Computed values

[r2SCAN on rescaled PBEsol geometries] cubic Ni [Fm-3m, no. 225], unsupported 1.2-nm-thick nanosheet with (111) faces, made, number of atomic layers: 6, T: 300 K, transport axis: [10-1] (remark: not checked against measurements): ballistic conductance per unit width = 23.3 G₀/nm, conductance per unit cross-section in the ballistic limit = 1.50 ×10¹⁵ S/m², ratio of ballistic conductance per cross-sectional area to that of the bulk = 0.884, conductivity relative to bulk at the same constant relaxation time = 0.913, percentage of ballistic conductance carried by majority-spin electrons = 38 %
[r²SCAN] Al3Hf [I4/mmm], free-standing 3.05 nm thick (112) film, D022 structure, 13 atomic layers, 300 K, current along [11-1] (remark: not checked against measurements): ballistic conductance per unit width = 13.0 G₀/nm, conductance per unit cross-section in the ballistic limit = 0.331 ×10¹⁵ S/m², ratio of ballistic conductance per cross-sectional area to that of the bulk = 0.682, conductivity relative to bulk at the same constant relaxation time = 0.463
[r²SCAN] TiSi2 [Fddd], free-standing 0.87 nm thick (111) film, with a the shortest axis and c the longest, 14 atomic layers, both faces Si-terminated and cut 0.28 Å above the next Si layer, with 4.4 O atoms/nm² adsorbed in an ordered layer on the top face, 300 K, current along [1-10] (remark: not checked against measurements; partly reconstructed from the ideal cut): ballistic conductance per unit width = 4.38 G₀/nm, conductance per unit cross-section in the ballistic limit = 0.391 ×10¹⁵ S/m², ratio of ballistic conductance per cross-sectional area to that of the bulk = 0.629, conductivity relative to bulk at the same constant relaxation time = 0.303